Computed values

Crystal; System; Functional; Remark; Result
gaseous In(OiPr)2⁺; cation of: diisopropoxoindium; ωB97M-V//ωB97X-D3(BJ); the ion is at best metastable; ground-state multiplicity 1
amorphous SiO2 with 4.1 OH per nm²; "reaction O-H* + Ru(acac)3 → O-Ru(acac)2* + Hacac (Ru(acac)3 = tris(acetylacetonato)ruthenium) at a full inhibitor layer of acetic acid (bound by AcOH + OH* → C2H3O2* + H2O; 3.4 per nm²), less one molecule per cell,, 1.45 nm² cell, gas at 10 Pa"; transition-state theory on optB88-vdW//r2SCAN+rVV10; "not checked against measurements; one patch of a glass that a learned potential made; the slab has a lower form; with estimated vibrations"; log10 k_des (k_des in s⁻¹) for the gaseous product at 250 °C 12.2